Computed values

monoclinic HfO<sub>2</sub>, C substitutional on O neighboring the O vacancy, at O sites with 4 Hf neighbors (average 2.20 Å) and 3 Hf neighbors (average 2.08 Å), spin moment 0 μB in the 0 charge state and 1 μB in the -1 charge state by HISS → configuration-coordinate difference ΔQ between the q = 0 and q = -1 equilibrium geometries 3.35 amu^½ Å, largest atomic displacement between the 0 and -1 charge states 0.16 Å